Computed values

r²SCAN+U gives Mn2(HPO3)F2 in Pnma a bulk modulus B_0 of 64 GPa. DFT-r2SCAN gives Y3N2S in P-3m1 a bulk modulus B_0 of 137 GPa. DFT-r2SCAN predicts that Bi3Ga5O12 in Ia-3d has a bulk modulus B_0 of 163 GPa. DFT-r2SCAN gives LaMo2O7F in P2/c a bulk modulus B_0 of 64 GPa.